Computed values

formula & case & theory & remark & change in the ideal tensile strength from the weaker perfect grain's (that being pulled the same way in its smallest cell) [%] \\
\hline
the Σ3 (22-1)/(001)[1-10] asymmetric tilt grain boundary in fcc Cu & pulled along its normal at 0 K with the lateral lattice held, 42-site bicrystal 2.5 Å across at its narrowest with boundaries 13 Å apart & r2SCAN meta-GGA & not checked against measurements; too small to tell from the scatter between runs & -7.1 \\